First-principles data

compound  case  theory  remark  298 K activation enthalpy for the singlet channel measured from the separated-reactant asymptote [kJ mol⁻¹]
the gas-phase silylation WOCl4 + SiH4 → WO(SiH3)Cl3 + HCl  -  ωB97M-V//ωB97X-D3(BJ) (ωB97X-V for some structures)  not checked against measurements  134.9
gas-phase reaction Hf(MeCp)2(CH3)2 + Si(NH2)4 → Hf(NHSi(NH2)3)(MeCp)2(CH3) + CH4  second reactant: a molecular model of an amino group; surface modeled: silicon nitride  r2SCAN-D4//ωB97X-D3(BJ)  not checked against measurements  53.6